Simulation summary

Task: estimate the r²SCAN result for TaSeS in P-6m2 (remark: doubtful).
Answer: density of states N(E) averaged over approximately EF ± 0.4 eV 0.602 states/eV per atom

Q: What does WC give for Zr2CN in P4/mmm (+3.6% shear strain between [110] and [001])?
A: The density of states N(E) averaged over approximately EF ± 0.4 eV is 0.268 states/eV per atom.

Task: estimate the rev-vdW-DF2 result for tellurium in C2/m, monoclinic (P = 1 GPa) (remark: doubtful: it relaxed to a cell whose proportions differ from the given one's by over 8%).
Answer: density of states N(E) averaged over approximately EF ± 0.4 eV 0.567 states/eV per atom

Task: estimate the PBE+D3(BJ) result for AlB5N6 in P3m1.
Answer: density of states N(E) averaged over approximately EF ± 0.4 eV 0.119 states/eV per atom

Task: estimate the PBE result for ordered Mg0.5Hg0.25Zn0.25O in P4mm, tetragonal (P4mm ordering, 29% unlike pairs) (remark: doubtful).
Answer: density of states N(E) averaged over approximately EF ± 0.4 eV 0.058 states/eV per atom

Q: What does PBE give for ordered W0.5Mo0.5N in P-6m2, hexagonal (P-6m2 ordering, 62% unlike pairs)?
A: The density of states N(E) averaged over approximately EF ± 0.4 eV is 0.556 states/eV per atom and the E_rel (reference: P-6m2 ordering, 25% unlike pairs) is 3.204 meV atom⁻¹.

Q: What does PBE give for Zr4AlN3 (zirconium aluminum nitride) in P63/mmc, hexagonal?
A: The density of states N(E) averaged over approximately EF ± 0.4 eV is 0.272 states/eV per atom.

Task: estimate the LDA result for CaCo2O4 (calcium cobalt oxide) in Cmcm, orthorhombic (under biaxial strain of -0.75% in the (001) plane).
Answer: density of states N(E) averaged over approximately EF ± 0.4 eV 0.590 states/eV per atom, E_strained − E_unstrained 0.993 meV atom⁻¹ and average in-plane stress (tensile positive) -2.754 GPa